the dissociation of adsorbed SiH4 into adsorbed SiH3 and H on CO-precovered Co/Si-terminated CoSi(100) (3.4 CO/nm²) (1.17 nm² of surface per periodic cell) was studied in harmonic transition-state theory on rev-vdW-DF2 (remark: this method missed its lab check on clean surfaces' barriers), where its log10 kb (s⁻¹ per site, unit coverages) at 300 °C equals 9.3 and its log10 of the reactive sticking probability at 300 °C, assuming no blocking by the layer equals 0.0.
An Au atom occupying a Zn lattice site (Au_Zn) in wurtzite ZnO in P63mc, no. 186 (energetically preferred configuration in each charge state) was studied in HSE06 (remark: not checked against measurements), where its Fermi level above EV at which the stable charge state changes between +1 and 0, for a hydrostatic volume change of -1.5% equals 0.980 eV, its Fermi level above EV at which the stable charge state changes between +1 and 0, for a hydrostatic volume change of +1.5% equals 1.116 eV, its CTL (+1/0) referenced to the valence band edge, +2% in-plane biaxial strain on (001) equals 1.262 eV, its ε(+1/0) − E_VBM for the lowest-energy orientation under [100] uniaxial stress at -1% strain equals 1.007 eV and its ε(+1/0) − E_VBM for the lowest-energy orientation under [100] uniaxial stress at +1% strain equals 1.077 eV.
Within TASK on r²SCAN+rVV10 geometries, 2H-MoSe2 (P63/mmc) with Os on 4.17% of the Mo sites (6.7×10²⁰ cm⁻³) (bulk layered crystal, periodic array of neutral dopants, at the undoped r2SCAN+rVV10 lattice, site symmetry mm2, no spin-orbit coupling) (remark: not checked against measurements; another form is close in energy, and other methods may prefer it; one dopant per cell can't show mixed charge states) is found to have a ratio of free-carrier concentration in the host bands to dopant concentration of 0.00.
A Se atom occupying a Te lattice site (Se_Te) in ordered Mg0.75Cd0.25Te in P-43m, no. 215 (ordered alloy, chemical potentials referenced to the elemental phases) was studied in HSE06 (remark: not checked against measurements), where its formation energy ΔEf with the Fermi level at the center of the bandgap equals -0.58 eV, its most stable charge state with the Fermi level at midgap equals 0.00 e and its defect formation energy at the valence band maximum (q = 0) equals -0.58 eV.
Within optB86b-vdW on r²SCAN geometries, Sn migration by the vacancy mechanism in MoC in P-6m2 (on C's site, paired with a vacancy of C) (remark: the same calculation in r2SCAN missed its lab check; an upper bound) is found to have an activation energy of diffusion at a fixed vacancy concentration of 2.45 eV.
the third transition state (TS3) in the aqueous cleavage of the Si-Ge bond of Si(GeH3)(OH)2-GeH3, a cluster model of SiGe, by F⁻ (1 further explicit water, etchant at 1 mol/L, associative path; at this point: H transfer) was studied in ωB97M-V/SMD//B3LYP-D4, where its IAO atomic charge at the Si centre equals 1.62 e and its q_IAO(leaving Ge) equals -0.07 e.
a sulfur adatom on rhodium (110) was studied in PBEsol (remark: the same calculation in r2SCAN+rVV10 missed its lab check on barriers), where its adatom migration barrier for hopping in the most favorable direction equals 0.440 eV and its second-lowest directional hopping barrier for surface diffusion equals 0.765 eV.
Within LAK ΔSCF on r²SCAN geometries, an O atom (of a hydroxyl; neighbours In at 2.09 Å (which has 5 O), In at 2.14 Å (6 O), In at 2.55 Å (6 O); H at 0.992 Å; 0.99 Å from the defect) at interstitial H (charge +1; as a hydroxyl; nearest metals In at 2.5 Å, In at 2.5 Å, In at 2.8 Å, In at 3.0 Å and In at 3.1 Å) in amorphous In-Ga oxide (In:Ga = 2:1) (remark: a learned potential made the glass; without the cell's charged background, about 0.2 eV higher per unit of positive charge) is found to have a ΔBE(O 1s) relative to the O mean in the defect-free film of 1.69 eV.
Within BEEF-vdW on rescaled rev-vdW-DF2 geometries, Mo_Si in TiSi(210) (Si/Ti-terminated, site depth 5.0 Å) (b < c < a setting) (remark: the same calculation in rev-vdW-DF2 missed its lab check on pure metals) is found to have a substitution energy E_sub (Mo on the Si site, elemental solid reference states) of 2.82 eV.
A pair made of a Ca atom occupying a Hf lattice site and a Ta atom occupying a Hf lattice site (Ca_Hf–Ta_Hf) in monoclinic HfO2 (charge -2, spin 1/2, about C1 symmetry, nucleus: Hf with 7 O at 2.04 to 2.24 Å, 3.58 Å from the atom with the most spin) was studied in HSE06 (remark: hardly checked against measurements for such a metal; the isotropic part lacks core polarization), where its isotropic component of the ¹⁷⁷Hf hyperfine tensor equals 5.81 MHz and its ¹⁷⁷Hf anisotropic hyperfine parameter b (A∥ = a + 2b) equals -0.24 MHz.
Within r²SCAN with semicore states, an In atom (bonded to 5 O at 2.07 to 2.26 Å) in amorphous 2:1:2 indium-gallium-zinc oxide (non-defective cell, melt-quench realization 7) (remark: such values missed their lab check, which had only other elements; a learned potential made the glass) is found to have an indium-115 quadrupolar coupling C_Q of 408 MHz.
the aqueous cleavage of the Si-O bond of SiF3-OAl(OH)3⁻ (a cluster model of a silicate of Al) by F⁻ (3 further explicit waters, etchant at 1 mol/L, associative path) was studied in ωB97M-V/SMD//B3LYP-D4 (remark: this method missed its lab check; continuum solvation is poor at so high a charge; the metal has fewer neighbors than in many solids, so may react far more easily than its film; the metal may hold too few waters; forms with a further bridge, which can be much lower, were left out), where its in vacuo electronic energy contribution to the free energy of activation at 25 °C equals 230.7 kJ/mol, its continuum solvation contribution to the Gibbs energy of activation at 25 °C equals -258.0 kJ/mol, its vibrational zero-point term in the activation Gibbs energy at T = 25 °C equals 3.1 kJ/mol, its ΔH‡_thermal (25 °C, excl. ZPE) equals -10.5 kJ/mol and its −TΔS‡ at 25 °C equals 83.1 kJ/mol.